DFT results

Crystal	System	Theory	Remark	Relative potential energy (reference: substrate at rest, projectile far from the surface) [eV]
amorphous SiO2 with 1.4 free OH per nm²	one impact of a neutral 5 eV F atom, incident along the normal, on a line that passes 0.34 Å from O 0.6 Å below the top and 1.46 Å from Si 1.2 Å below the top, slab at 0 K, at the moment of the greatest force on the projectile	PBEsol on r2SCAN geometries	not checked against measurements; one trajectory, not a mean; a learned potential made the glass	1.60
fluorinated monoclinic HfO2(-111), with 18.3 F per nm²	one impact of a neutral 50 eV Xe atom, incident along the normal, on a line that passes 1.14 Å from F 1.0 Å above the top and 1.30 Å from Hf 0.5 Å below the top, slab at 0 K, at the moment of the greatest force on the projectile	RPBE on r2SCAN geometries	not checked against measurements; one trajectory, not a mean	21.44
Si(110) with a monolayer of H in on-top sites (one per top-layer Si)	one impact of a neutral 25 eV Ar atom, θi = 0°, b = 1.30 Å from H at +1.2 Å and 1.31 Å from Si at 0 Å relative to the top, T_slab = 0 K, at max force on the projectile	PBEsol on r2SCAN geometries	not checked against measurements; one trajectory, not a mean	13.64
clean TiN(100)	one impact of a neutral 15 eV Ar atom, at normal incidence, lateral offsets 1.08 Å from N at the top and 1.12 Å from Ti 0.2 Å down from the top, surface at 0 K, at F_max on the projectile	PBEsol on r2SCAN geometries	not checked against measurements; one trajectory, not a mean	8.62